| formula | case | method | remark | result |
|---|---|---|---|---|
| pristine (110) facet of Ta | ordered monolayer of the phosphonic acid C18H39O3P (R-PO(OH)2 → RPO3H* + ½ H2, R = octadecyl) | BEEF-vdW on rev-vdW-DF2 geometries | not checked against measurements; a small difference, which magnifies errors | energy change per molecule added on taking the packing density from 4.35 to 5.21 per nm² (negative if energy is released) -1.9 eV |
| 4H-polytype SiC(0001) with every topmost Si atom bearing one OH | ordered monolayer of the aminosilane C10H12F5NSi (O-H* + R-SiMe2(NMe2) → O-SiMe2R* + HNMe2, R = pentafluorophenyl) | optB88-vdW on rev-vdW-DF2 geometries | not checked against measurements; on the hexagonally stacked one of this polytype's two terraces; a small difference, which magnifies errors | energy change per molecule added on taking the packing density from 2.04 to 2.44 per nm² (negative if energy is released) 2.6 eV; energy change per molecule added on taking the packing density from 2.44 to 3.05 per nm² (negative if energy is released) 0.6 eV |
| bare Cu(100) | ordered monolayer of the sulfonic acid C12H26O3S (R-SO3H → RSO3* + ½ H2, R = dodecyl) | rev-vdW-DF2 | not checked against measurements; a small difference, which magnifies errors | energy change per molecule added on taking the packing density from 4.51 to 5.26 per nm² (negative if energy is released) -1.5 eV |
| bare Pt(111) | ordered monolayer of the carboxylic acid C8H8O2 (R-COOH → RCOO* + ½ H2, R = benzyl) | rev-vdW-DF2 | not checked against measurements; a small difference, which magnifies errors | energy change per molecule added on taking the packing density from 3.75 to 4.28 per nm² (negative if energy is released) 0.5 eV; energy change per molecule added on taking the packing density from 4.28 to 5.00 per nm² (negative if energy is released) 0.3 eV |
| pristine (0001) facet of Ti | ordered monolayer of the phosphonic acid C4H11O3P (R-PO(OH)2 → RPO3H* + ½ H2, R = butyl) | BEEF-vdW on rev-vdW-DF2 geometries | not checked against measurements; r2SCAN+rVV10's magnetism here may be an artefact; a small difference, which magnifies errors; at one density or more, without spin, though the layer may be magnetic | energy change per molecule added on taking the packing density from 3.85 to 4.49 per nm² (negative if energy is released) -3.9 eV |
| clean GaN(101̄0) surface | ordered monolayer of the carboxylic acid C13H10O2 (R-COOH → RCOO* + H*, R = biphenyl-4-yl, H* on a surface anion) | r2SCAN+rVV10 on rev-vdW-DF2 geometries | not checked against measurements; a small difference, which magnifies errors | energy change per molecule added on taking the packing density from 2.43 to 3.04 per nm² (negative if energy is released) -4.9 eV; energy change per molecule added on taking the packing density from 3.04 to 4.06 per nm² (negative if energy is released) -3.0 eV |
| pristine (101̄0) facet of Ru | ordered monolayer of the amine C12H27N (R-NH2 → RNH2*, R = dodecyl) | r2SCAN+rVV10 on rev-vdW-DF2 geometries | not checked against measurements; a small difference, which magnifies errors | energy change per molecule added on taking the packing density from 3.49 to 4.36 per nm² (negative if energy is released) -2.0 eV |
| bare tetragonal SrTiO3(001), SrO-ended | ordered monolayer of the sulfonic acid C12H26O3S (R-SO3H → RSO3* + H*, R = dodecyl, H* on a surface anion) | r2SCAN+rVV10 on rev-vdW-DF2 geometries | not checked against measurements; a small difference, which magnifies errors | energy change per molecule added on taking the packing density from 2.20 to 3.30 per nm² (negative if energy is released) -3.9 eV; energy change per molecule added on taking the packing density from 3.30 to 4.95 per nm² (negative if energy is released) -3.1 eV |
| unpassivated (110) face of rutile-structured TiO₂ | ordered monolayer of the carboxylic acid C5H10O2 (R-COOH → RCOO* + H*, R = butyl, H* on a surface anion) | BEEF-vdW on rev-vdW-DF2 geometries | not checked against measurements; sensitive to the slab's thickness; a small difference, which magnifies errors; at one density or more, protons moved, so the layer isn't quite the equation's product | energy change per molecule added on taking the packing density from 2.61 to 3.49 per nm² (negative if energy is released) -1.0 eV |
| unpassivated (110) face of rutile-structured SnO₂ | ordered monolayer of the carboxylic acid C19H38O2 (R-COOH → RCOO* + H*, R = octadecyl, H* on a surface anion) | rev-vdW-DF2 | not checked against measurements; sensitive to the slab's thickness; a small difference, which magnifies errors; at one density or more, not every molecule is bonded to the surface; at one density or more, protons moved, so the layer isn't quite the equation's product | energy change per molecule added on taking the packing density from 3.11 to 4.66 per nm² (negative if energy is released) -2.3 eV |
| pristine (111) facet of Rh | ordered monolayer of the carboxylic acid C11H5F17O2 (R-COOH → RCOO* + ½ H2, R = 1H,1H,2H,2H-perfluorodecyl) | BEEF-vdW on rev-vdW-DF2 geometries | not checked against measurements; a small difference, which magnifies errors | energy change per molecule added on taking the packing density from 2.30 to 2.68 per nm² (negative if energy is released) -2.8 eV; energy change per molecule added on taking the packing density from 2.68 to 3.22 per nm² (negative if energy is released) -1.0 eV |
| adsorbate-free wurtzite-structure ZnO(101̄0) | ordered monolayer of the sulfonic acid C8H18O3S (R-SO3H → RSO3* + H*, R = octyl, H* on a surface anion) | r2SCAN+rVV10 on rev-vdW-DF2 geometries | not checked against measurements; a small difference, which magnifies errors | energy change per molecule added on taking the packing density from 2.39 to 2.98 per nm² (negative if energy is released) -4.0 eV; energy change per molecule added on taking the packing density from 2.98 to 3.98 per nm² (negative if energy is released) -2.6 eV |
| clean NiAl(110) surface | ordered monolayer of the carboxylic acid C12H24O3 (R-COOH → RCOO* + ½ H2, R = 11-hydroxyundecyl) | optB88-vdW on rev-vdW-DF2 geometries | not checked against measurements; a small difference, which magnifies errors | energy change per molecule added on taking the packing density from 3.46 to 4.33 per nm² (negative if energy is released) -3.2 eV |
| bare hexagonal La2O3(0001) | ordered monolayer of the sulfonic acid C18H38O3S (R-SO3H → RSO3* + H*, R = octadecyl, H* on a surface anion) | optB88-vdW on rev-vdW-DF2 geometries | not checked against measurements; a small difference, which magnifies errors; at one density or more, includes a rearrangement of the surface | energy change per molecule added on taking the packing density from 2.99 to 3.74 per nm² (negative if energy is released) -4.7 eV; energy change per molecule added on taking the packing density from 3.74 to 4.99 per nm² (negative if energy is released) -1.0 eV |
| unpassivated (110) face of rutile-structured GeO₂ | ordered monolayer of the phosphonic acid C8H19O3P (R-PO(OH)2 → RPO3H* + H*, R = octyl, H* on a surface anion) | optB88-vdW on rev-vdW-DF2 geometries | not checked against measurements; sensitive to the slab's thickness; a small difference, which magnifies errors; at one density or more, a proton has passed between the heads, so the equation gives their average form | energy change per molecule added on taking the packing density from 2.80 to 3.74 per nm² (negative if energy is released) -2.2 eV |
| bare CoSi2(111), ending in a Si-Co-Si trilayer | ordered monolayer of the phosphonic acid C6H7O3P (R-PO(OH)2 → RPO3H* + ½ H2, R = phenyl) | r2SCAN+rVV10 on rev-vdW-DF2 geometries | not checked against measurements; a small difference, which magnifies errors; at one density or more, a proton has passed between the heads, so the equation gives their average form; at one density or more, includes a rearrangement of the surface | energy change per molecule added on taking the packing density from 3.28 to 4.10 per nm² (negative if energy is released) -3.9 eV |
| hydroxylated α-Al2O3(1-102), with 4.1 terminal OH and 4.1 bridging OH per nm² | ordered monolayer of the aminosilane C12H29NSi (O-H* + R-SiMe2(NMe2) → O-SiMe2R* + HNMe2, R = octyl) | rev-vdW-DF2 | not checked against measurements; a small difference, which magnifies errors | energy change per molecule added on taking the packing density from 2.05 to 2.74 per nm² (negative if energy is released) -0.8 eV |
| bare WC(0001), ending in W | ordered monolayer of the amine C12H27N (R-NH2 → RNH2*, R = dodecyl) | r2SCAN+rVV10 on rev-vdW-DF2 geometries | not checked against measurements; a small difference, which magnifies errors | energy change per molecule added on taking the packing density from 3.90 to 4.55 per nm² (negative if energy is released) -2.1 eV; energy change per molecule added on taking the packing density from 4.55 to 5.47 per nm² (negative if energy is released) -1.4 eV |
| adsorbate-free monoclinic ZrO₂(1̄11) surface | ordered monolayer of the amine C6H7N (R-NH2 → RNH2*, R = phenyl) | r2SCAN+rVV10 on rev-vdW-DF2 geometries | not checked against measurements; a small difference, which magnifies errors | energy change per molecule added on taking the packing density from 2.25 to 4.51 per nm² (negative if energy is released) -1.0 eV |
| pristine (110) facet of Nb | ordered monolayer of the amine C8H19N (R-NH2 → RNH2*, R = octyl) | optB88-vdW on rev-vdW-DF2 geometries | not checked against measurements; a small difference, which magnifies errors | energy change per molecule added on taking the packing density from 3.72 to 4.34 per nm² (negative if energy is released) -1.4 eV; energy change per molecule added on taking the packing density from 4.34 to 5.21 per nm² (negative if energy is released) -1.5 eV |
| adsorbate-free monoclinic HfO₂(1̄11) surface | ordered monolayer of the phosphonic acid C12H11O3P (R-PO(OH)2 → RPO3H* + H*, R = biphenyl-4-yl, H* on a surface anion) | BEEF-vdW on rev-vdW-DF2 geometries | not checked against measurements; a small difference, which magnifies errors | energy change per molecule added on taking the packing density from 2.29 to 4.58 per nm² (negative if energy is released) -1.2 eV |
| clean TiN(100) surface | ordered monolayer of the thiol C6HF5S (R-SH → RS* + ½ H2, R = pentafluorophenyl) | BEEF-vdW on rev-vdW-DF2 geometries | not checked against measurements; a small difference, which magnifies errors | energy change per molecule added on taking the packing density from 2.80 to 3.20 per nm² (negative if energy is released) -1.0 eV; energy change per molecule added on taking the packing density from 3.20 to 3.74 per nm² (negative if energy is released) -1.1 eV |
| bare Ir(111) | ordered monolayer of the carboxylic acid C13H23F3O2 (R-COOH → RCOO* + ½ H2, R = 12,12,12-trifluorododecyl) | optB88-vdW on rev-vdW-DF2 geometries | not checked against measurements; a thicker slab probably binds a little more strongly; a small difference, which magnifies errors | energy change per molecule added on taking the packing density from 3.14 to 3.93 per nm² (negative if energy is released) -2.5 eV; energy change per molecule added on taking the packing density from 3.93 to 4.49 per nm² (negative if energy is released) -2.5 eV |
| pristine (111) facet of Al | ordered monolayer of the alkyne C14H26 (R-C≡CH → RCC* + ½ H2, R = dodecyl) | r2SCAN+rVV10 on rev-vdW-DF2 geometries | not checked against measurements; a thicker slab binds a little more weakly; a small difference, which magnifies errors | energy change per molecule added on taking the packing density from 3.63 to 4.15 per nm² (negative if energy is released) -1.2 eV; energy change per molecule added on taking the packing density from 4.15 to 4.84 per nm² (negative if energy is released) -1.2 eV |